Q: What does DLPNO-CCSD(T)/CBS//B3LYP-D4 plus ωB97M-V/SMD solvation give for the reaction of H2O with SiF2(OH)(OSiH3) in water to give SiH3(OH) and SiF2(OH)2 (undissociated molecules at 1 mol/L in pure water, no explicit solvent) (remark: checked against only a few measurements)?
A: The free-energy change ΔG from reactants to products at 25 °C is 3.9 kJ/mol.

Q: What does ωB97M-V/SMD//B3LYP-D4 give for the reaction of NH2OH with Si(OH)3(NH2) in water to give NH3 and Si(OH)3(ONH2) (undissociated molecules at 1 mol/L in pure water, no explicit solvent) (remark: checked against only a few measurements)?
A: The free-energy change ΔG from reactants to products at 25 °C is -30.4 kJ/mol and the ΔE_elec of reaction is -32.9 kJ/mol.

Q: What does ωB97M-V/SMD//B3LYP-D4 give for the reaction of HF with Si(OH)(CH2SiH3)3 in water to give SiH3(CH3) and SiF(OH)(CH2SiH3)2 (undissociated molecules at 1 mol/L in pure water, no explicit solvent) (remark: checked against only a few measurements; the continuum hydrates HF too weakly)?
A: The free-energy change ΔG from reactants to products at 25 °C is -137.7 kJ/mol and the ΔE_elec of reaction is -129.4 kJ/mol.

Task: estimate the ωB97M-V/SMD//B3LYP-D4 result for the aqueous H2O + Zr(OH)3(OHf(OH)3) reaction that gives Hf(OH)4 + Zr(OH)4 (undissociated molecules at 1 mol/L in pure water, no explicit solvent) (remark: checked against only a few measurements).
Answer: free-energy change ΔG from reactants to products at 25 °C 3.1 kJ/mol and ΔE_elec of reaction 37.7 kJ/mol

Q: What does LC-ωPBE-D3(BJ)/SMD//B3LYP-D4 give for the reaction of H2O2 with GeH2(OH)(GeH3) in water to give H2O and GeH(OH)2(GeH3) (undissociated molecules at 1 mol/L in pure water, no explicit solvent) (remark: checked against only a few measurements)?
A: The free-energy change ΔG from reactants to products at 25 °C is -378.9 kJ/mol.

Q: What does PBE0-D3(BJ)/SMD//B3LYP-D4 give for the aqueous reaction HF + GaCl2(PH2)(H2O) → PH3 + GaFCl2(H2O) (undissociated molecules at 1 mol/L in pure water, no explicit solvent) (remark: checked against only a few measurements; the continuum hydrates HF too weakly)?
A: The free-energy change ΔG from reactants to products at 25 °C is -33.6 kJ/mol.

Q: What does DLPNO-CCSD(T)/CBS//B3LYP-D4 plus ωB97M-V/SMD solvation give for the aqueous reaction Si(OCH3)3(CH2OC(O)(C(CH3)(=CH2))) + H2O → Si(OH)(OCH3)2(CH2OC(O)(C(CH3)(=CH2))) + CH3OH (undissociated molecules at 1 mol/L in pure water, no explicit solvent) (remark: checked against only a few measurements)?
A: The free-energy change ΔG from reactants to products at 25 °C is -12.4 kJ/mol.

Q: What does PBE0-D3(BJ)/SMD//B3LYP-D4 give for the aqueous reaction HCl + Si(NH2)3(NHSiH3) → SiH3(NH2) + SiCl(NH2)3 (undissociated molecules at 1 mol/L in pure water, no explicit solvent) (remark: checked against only a few measurements)?
A: The free-energy change ΔG from reactants to products at 25 °C is -47.6 kJ/mol.

Task: estimate the DLPNO-CCSD(T)/CBS//B3LYP-D4 plus ωB97M-V/SMD solvation result for the formation of In(OH)2(NH2)(H2O) and In(OH)3(H2O) from NH3 and In(OH)2(OIn(OH)2(H2O))(H2O) in aqueous solution (undissociated molecules at 1 mol/L in pure water, no explicit solvent) (remark: checked against only a few measurements).
Answer: free-energy change ΔG from reactants to products at 25 °C -5.3 kJ/mol

Q: What does ωB97M-V/SMD//B3LYP-D4 give for CH3COOH + Sn(OH)2(CH3)(OSn(OH)2(CH3)) → Sn(OH)2(CH3)(OC(O)(CH3)) + Sn(OH)3(CH3) (aqueous phase) (undissociated molecules at 1 mol/L in pure water, no explicit solvent) (remark: checked against only a few measurements)?
A: The free-energy change ΔG from reactants to products at 25 °C is -17.0 kJ/mol and the ΔE_elec of reaction is 2.8 kJ/mol.

Q: What does ωB97M-V/C-PCM//B3LYP-D4 give for the aqueous reaction H3PO4 + Y(OH)2(OY(OH)2(H2O))(H2O) → Y(OH)2(OP(O)(OH)2)(H2O) + Y(OH)3(H2O) (undissociated molecules at 1 mol/L in pure water, no explicit solvent) (remark: checked against only a few measurements)?
A: The free-energy change ΔG from reactants to products at 25 °C is 11.5 kJ/mol.

Task: estimate the ωB97M-V/SMD//B3LYP-D4 result for the transformation of H3PO4 plus GeCl(OH)3 into HCl plus P(O)(OH)2(OGe(OH)3) under aqueous conditions (undissociated molecules at 1 mol/L in pure water, no explicit solvent) (remark: checked against only a few measurements).
Answer: free-energy change ΔG from reactants to products at 25 °C 32.5 kJ/mol and ΔE_elec of reaction 26.2 kJ/mol